crystal; method; remark; result
CdGeAs₂(100)/AgIn₅Se₈(001); r2SCAN+rVV10 with HSE06 band edges; -; "VBM of CdGeAs₂ relative to AgIn₅Se₈ 1.60 eV; CBM of CdGeAs₂ relative to AgIn₅Se₈ 0.88 eV"
AlGaN₂(10-10) covered by TaV₂; r2SCAN with HSE06 band edges; this method failed its lab check; "Φ_Bn 1.16 eV; Φ_Bp 3.02 eV"
Cu₃Au(111)/GaN(10−10); r2SCAN+rVV10 with HSE06 band edges; -; Φ_Bn 1.53 eV
film of Hg₂GeSe₄(001) on CaNb₂O₄(100); r2SCAN+rVV10; -; "ideal work of separation (W_sep) 1.28 J/m2; minimum distance across the interface d_min 2.63 angstrom"
ThIr₅(0001) contact on SrN₂O₆(111); r2SCAN+rVV10 with HSE06 band edges; this method failed a lab check: a barrier's change between two metals on one substrate; "Φ_Bn 0.73 eV; Φ_Bp 5.05 eV"
film of ZnGeAs₂(100) on SiO₂(001) (I-42d); r2SCAN+rVV10; -; "ideal work of separation (W_sep) 0.95 J/m2; minimum distance across the interface d_min 1.91 angstrom; interface dipole (ID) -1.97 eV"
ZnO(0001) covered by ZrN; r2SCAN with HSE06 band edges; this method failed its lab check; "Φ_Bn -0.29 eV; Φ_Bp 2.79 eV"
NiAl(110)/Sr-terminated SrHfO₃(101); r2SCAN+rVV10; -; metal–substrate distance 2.40 angstrom
InBr(010)/PbS(100); r2SCAN+rVV10 with HSE06 band edges; -; VBM of InBr relative to PbS 0.00 eV
ZrH₂(112) contact on Ca₂Al₂O₅(110); r2SCAN+rVV10 with HSE06 band edges; this method failed a lab check: a barrier's change between two metals on one substrate; "Φ_Bn 1.37 eV; Φ_Bp 3.91 eV"
Fe(111) contact on BaTe(100); r2SCAN+rVV10 with HSE06 band edges; this method failed a lab check: a barrier's change between two metals on one substrate; "Φ_Bn 0.21 eV; Φ_Bp 1.83 eV"
β-Ga₂O₃(100) covered by PtGe₂; DFT (r2SCAN); -; interfacial energy γ 1.39 J/m2
film of hexagonal C(0001) on CrN(100); r2SCAN+rVV10; this method failed a lab check: work of separation; ideal work of separation (W_sep) 0.53 J/m2
Fm-3m Pd(100) on Pa-3 MgTe2(100); r2SCAN+rVV10 with HSE06 band edges; this method failed a lab check: a barrier's change between two metals on one substrate; "Φ_Bn 1.20 eV; Φ_Bp 0.55 eV"
film of hexagonal La(0001) on FeP₂(001); r2SCAN+rVV10; -; "minimum distance across the interface d_min 2.55 angstrom; interface dipole (ID) -1.54 eV"
Os(10-10)–1L-MoTe₂ interface; r2SCAN+rVV10 with HSE06 band edges; this method failed a lab check: a barrier's change between two contacts, against spectra; "Φ_Bn 0.771 eV; Φ_Bp 0.605 eV"